Simulation summary

We ran PBE0-D3(BJ)/SMD//B3LYP-D4 on the aqueous cleavage of the Ge-O bond of GeH2(GeH3)-OH (a cluster model of germanium) by acid hydrolysis with H3O⁺ (associative pathway, 3 additional explicit waters, etchant concentration 1 mol/L) (remark: this method missed its lab check) and found that its ΔG(separated reactants → reactant complex) at 25 °C is 10.9 kJ mol⁻¹, its free energy of the adduct intermediate relative to the isolated reactants at 25 °C is 22.3 kJ mol⁻¹ and its relative free energy of the product complex (PC) at 25 °C, with the sum of the isolated reactants set to zero is 15.1 kJ mol⁻¹. When Si–N bond hydrolysis of the Si₃N₄ cluster model SiF3–N(SiH3)2 in water, assisted by CH₃COOH (associative pathway, 3 additional explicit waters, etchant concentration 1 mol/L) is calculated with ωB97M-V/SMD//B3LYP-D4 (remark: this method missed its lab check), the ΔG(separated reactants → reactant complex) at 25 °C is 26.2 kJ mol⁻¹, the Gibbs free energy change at 25 °C from the separated reactants to transition state 1 (Si-O bond-forming step) is 35.0 kJ mol⁻¹, the G(first intermediate, adduct) − G(separated reactants) at 25 °C is 5.5 kJ mol⁻¹, the ΔG of the second intermediate vs. separated reactants (adduct, 25 °C) is 5.7 kJ mol⁻¹, the ΔG(separated reactants → H-transfer TS3) at 25 °C is 25.5 kJ mol⁻¹ and the relative Gibbs energy of intermediate 3 (adduct, 25 °C, separated reactants = 0) is 5.4 kJ mol⁻¹. We ran PBE0-D3(BJ)/SMD//B3LYP-D4 on Si-N bond breaking by 2 HF (aqueous, Si3N4 cluster model Si(OH)2F-NHSiH3) (associative mechanism, 3 additional explicit waters, preformed etchant complex at 1 mol/L) (remark: this method missed its lab check) and found that its ΔG(separated reactants → reactant complex) at 25 °C is 14.9 kJ mol⁻¹, its Gibbs free energy change at 25 °C from the separated reactants to transition state 1 (Si-F bond-forming step) is 46.8 kJ mol⁻¹, its free energy of the adduct intermediate relative to the isolated reactants at 25 °C is -9.1 kJ mol⁻¹, its relative free energy of TS2 at 25 °C (Si-N cleavage, separated reactants taken as zero) is 2.4 kJ mol⁻¹ and its relative free energy of the product complex (PC) at 25 °C, with the sum of the isolated reactants set to zero is -52.3 kJ mol⁻¹. We ran r²SCAN-D4/SMD//B3LYP-D4 on the aqueous cleavage of the Si-As bond of SiH2(OH)-AsH2 (a cluster model of arsenic-doped silicon) by HF2⁻ with NH4⁺ (associative mechanism, 3 additional explicit waters, preformed etchant complex at 1 mol/L) (remark: this method missed its lab check) and found that its ΔG(separated reactants → reactant complex) at 25 °C is 15.3 kJ mol⁻¹, its first transition-state free energy with respect to infinitely separated reactants (silicon–fluorine bond formation and hydrogen transfer, 25 °C) is 44.6 kJ mol⁻¹, its free energy of the adduct intermediate relative to the isolated reactants at 25 °C is 34.1 kJ mol⁻¹ and its relative free energy of the product complex (PC) at 25 °C, with the sum of the isolated reactants set to zero is -68.2 kJ mol⁻¹.